Calculated properties

rearranged OH-terminated amorphous InGaZnO4 after adsorption of 3.4 HCl/nm², surface area of 1.16 nm² per cell by r2SCAN+rVV10 (remark: a rebuilt layer, which a real surface needn't reach; from a provisional projection; one patch of a glass that a learned potential made) → mean ICOHP of the intact back bonds to Ga, Zn before the modification (surface O bonded to 1 H of the added atoms) -5.64 eV, mean ICOHP of the intact back bonds to Ga, Zn after the modification (surface O bonded to 1 H of the added atoms) -4.09 eV